DFT results

compound & space group & method & computed widest band gap in the vicinity of the Fermi level [eV] & computed energy separation between the highest filled and lowest empty states [eV] \\
\hline
SnTi2HfS8 & P3m1 & HSE06+D3(BJ) & 0.999 & 0.999 \\
Sr4GeSeI2 & P2/m & B3LYP & 1.142 & 1.142 \\